First-principles data

With r2SCAN, we obtain for K2CdSi (space group Cmcm) an E_f of -0.1 eV atom⁻¹.
With r2SCAN, we obtain for Al1 Pt1 Sr2 (space group #160) a density of states within about 0.2 eV of the Fermi energy of 0.794 states/eV per atom and an average Fermi velocity of 4.312 10⁵ m/s.
Calculations on K2 O6 Ru1 Ta1 (space group #225) with PBEsol (remark: not the ground state; doubtful) yield a longitudinal sound speed in the polycrystalline material of 7.539 km/s, a speed of sound (shear waves, polycrystal) of 4.394 km/s and a θD^el of 632.5 K.
With r²SCAN+D3(BJ), we obtain for C₃H₂₀N₄S₁₀ (space group #42) (under an applied pressure of 1 GPa) a lattice parameter along the a axis of 7.586 Å, a b lattice parameter of 19.19 Å, a cell length c of 12.83 Å, a crystal density of 1.540 g/cm3, an average nearest-neighbour interatomic distance of 1.281 Å and a shortest bond length from S to its first coordination sphere of 1.370 Å.
Calculations on Ba2 O6 Sr1 U1 (space group #225) with r2SCAN yield a mean atomic volume of 18 A^3/atom.
Calculations on Cr1 Ta3 Zr2 (space group #166) (+1.2% [11̄00] uniaxial strain) with PBEsol yield a calculated Eg of 0.0 eV.
With r²SCAN+rVV10, we obtain for C₆H₁₆I₂N₂Pd (space group #15) (under an applied pressure of 4 GPa) (remark: doubtful) a harmonic mean of the directional hole effective masses of 1.570 m₀.
Calculations on O (space group #136) (under an applied pressure of 4.5 GPa) with HSE06+D3 yield a cell length c of 3.179 Å and a crystal density of 1.994 g/cm3. In experiments on O2 (solid, Pm-3n) at ambient pressure, the density is 1.359 g/cm³ (solid at melting point).